{"compound": "cubic SrTiO3", "space_group": "Pm-3m", "system": "Pd on Sr's site", "method": "hybrid DFT (HSE06)", "nearest-neighbour Pd–O distance, charge state +2 [Å]": 1.86, "off-center displacement of Pd (charge state +2) [Å]": 1.05, "nearest-neighbour Pd–O distance, charge state +1 [Å]": 2.04, "off-center displacement of Pd (charge state +1) [Å]": 0.98, "nearest-neighbour Pd–O distance, charge state 0 [Å]": 2.01, "off-center displacement of Pd (charge state 0) [Å]": 1.52}
{"compound": "Pb2ZrTiO6", "space_group": "R3m", "system": "Pd on Ti's site", "method": "DD-RSH-CAM", "nearest-neighbour Pd–O distance, charge state -4 [Å]": 2.00, "off-center displacement of Pd (charge state -4) [Å]": 1.17}
{"compound": "rhombohedral yttrium oxyfluoride", "system": "Pd in an interstitial position (Pd(i))", "method": "DD-RSH-CAM", "nearest-neighbour Pd–O distance, charge state +4 [Å]": 2.01, "nearest-neighbour Pd–O distance, charge state +3 [Å]": 2.03, "nearest-neighbour Pd–O distance, charge state +2 [Å]": 2.04, "nearest-neighbour Pd–O distance, charge state +1 [Å]": 2.13, "nearest-neighbour Pd–O distance, charge state 0 [Å]": 2.21, "nearest-neighbour Pd–F distance, charge state -2 [Å]": 2.53}
{"compound": "cuprite (cuprous oxide)", "system": "Pd in an interstitial position (Pd(i))", "method": "DD-RSH-CAM", "remark": "this charge state isn't settled", "nearest-neighbour Pd–O distance, charge state +2 [Å]": 2.38, "nearest-neighbour Pd–O distance, charge state +1 [Å]": 2.38, "nearest-neighbour Pd–O distance, charge state 0 [Å]": 2.27, "nearest-neighbour Pd–Cu distance, charge state -1 [Å]": 2.40}